Simulation summary

At the PBEsol level, NdOF (R-3m, #166) (at the lattice parameters of GdOF) shows a ⟨d_NN⟩ of 2.345 Å and a mean distance d_avg of the 8 nearest atoms from the Nd site of 2.371 Å.

At the PBE level, Ni6SnGeSi (P-6, #174) shows a ρ_calc of 8.189 g/cc, a ⟨d_NN⟩ of 2.343 Å, a unit cell dimension a of 6.309 Å, a lattice constant c of 3.362 Å and an average distance from the Ni site to the atoms in its nearest-neighbour shell of 2.629 Å.

At the PBEsol level, Au2Ag3In3 (Pmm2, #25) ([100] axis strained uniaxially by -4.5%) (remark: doubtful) shows an E_strained − E_unstrained of 8.064 meV/atom.

At the PBE level, La2Si2O7 (Fd-3m, #227) ([001] axis strained uniaxially by -1.6%) shows a ρ_calc of 5.837 g/cc, a ⟨d_NN⟩ of 1.970 Å, a shortest bond length from La to its first coordination sphere of 2.176 Å, a longest La bond length in the first coordination shell of 2.176 Å and a ⟨ε_⊥⟩ of 0.515 %. Experiment gives unstrained La2Si2O7 (monoclinic, P21/c) a density of 4.85 g/cm³.